First-principles data

At the LAK on r2SCAN geometries level, an O atom (bonded to 2 In and 2 Ga; 2.59 Å from the defect) at an O vacancy holding two H (charge 0; as two H on metals; the missing O was bonded to 2 In and 1 Zn; nearest metals In at 2.0 Å, Zn at 2.1 Å, In at 2.1 Å, Zn at 3.6 Å and Zn at 3.6 Å) in amorphous InGaZnO4 of low density (5.53 g/cm³) (remark: such values missed their lab check; a learned potential made the glass) shows an oxygen-17 quadrupolar coupling C_Q of -2.55 MHz.